Crystal  Symmetry  System  Functional  Distance between the Co-Si neighbours that the load stretches most (at 12.5% tensile strain) [Å]  Distance between the Co-Si neighbours that the load stretches most (at 15% tensile strain) [Å]  Distance between the Co-Si neighbours that the load stretches most (at 17.5% tensile strain) [Å]  Distance between the Co-Si neighbours that the load stretches most (at 20% tensile strain) [Å]  Distance between the Co-Si neighbours that the load stretches most (at 22.5% tensile strain) [Å]  Distance between the Co-Si neighbours that the load stretches most (at 25% tensile strain) [Å]
CoSi  P2_13  B20 structure, uniaxial tension along [111]  r2SCAN  2.573  2.633  2.691  2.747  2.805  2.889